Computed values

Compound & Symmetry & Method & Atomic volume [Å³ per atom] \\
\hline
tetragonal ordered Rb0.5K0.5Br & P4/mmm & LDA & 29.9 \\